Calculated properties

Crystal & Case & Functional & Remark & Zero-point correction to the forward barrier (with hydrogen) [eV] & Zero-point correction to the forward barrier (with deuterium) [eV] & Zero-point correction to the reverse barrier (with hydrogen) [eV] & Zero-point correction to the reverse barrier (with deuterium) [eV] & Zero-point correction to the reaction energy (with hydrogen) [eV] & Zero-point correction to the reaction energy (with deuterium) [eV] \\
\hline
nitrogen dangling bond with two Si back-bond neighbors near the interface between nitrided SiO2 and Si(110) & 0.3 Å into the amorphous SiO2 from interface 2, total charge 0, reaction: N-H + H′2 → N-H′ + HH′ & r²SCAN & one path at one site in one model; only H's modes are counted; the same calculation in HSE06 missed its lab check & -0.072 & -0.051 & -0.071 & -0.050 & -0.001 & 0.000 \\
threefold-coordinated Ge atom with one dangling bond and three Ge neighbours, near the interface between GeO2 and Ge(110) & 0.8 Å into the Ge from interface 2, total charge 0, reaction: Ge• + H2 → Ge-H + H & r²SCAN & one path at one site in one model; the released atom ends up bonded, not free; only H's modes are counted; not checked against measurements & -0.161 & -0.114 & -0.194 & -0.137 & 0.033 & 0.023 \\
an O vacancy near the interface of amorphous Al2O3 on amorphous SiO2 & 0.5 Å into the amorphous SiO2 from interface 1, total charge +2, reaction: H in the O vacancy + H on a nearby anion → the vacancy + H2 & r²SCAN & one path at one site in one model; an end point may not be fully relaxed; the products have a lower arrangement; only H's modes are counted; not checked against measurements & -0.161 & -0.114 & 0.059 & 0.042 & -0.220 & -0.156 \\
non-defective Al-O bond near the Al2O3-on-InAs(001) interface (In-terminated) & 2.4 Å into the amorphous Al2O3 from interface 1, the upper cation-terminated (001) face of InAs against Al2O3, total charge 0, reaction: among the atoms of Al-O + H2, a step that breaks O-Al, O-Al, Al-O, Al-O, Al-O, Al-O and H-H and forms In-H, Al-O, Al-O, O-Al and O-H & r²SCAN & one path at one site in one model; a more direct path may be much lower; HSE06 and r2SCAN have different tops; only H's modes are counted, with one too many at the saddle; not checked against measurements & 0.007 & 0.005 & -0.083 & -0.059 & 0.090 & 0.064 \\
N vacancy near the SiO2/polar-Al0.25Ga0.75N interfaces & 0.7 Å into the Al0.25Ga0.75N from interface 2, the N face, (000-1), of Al0.25Ga0.75N against SiO2, total charge +2, reaction: H in the N vacancy → the vacancy + H on a nearby anion & r²SCAN & one path at one site in one model; may include a change elsewhere in the stack; the products have a lower arrangement; only H's modes are counted; not checked against measurements & -0.062 & -0.044 & -0.151 & -0.107 & 0.089 & 0.063 \\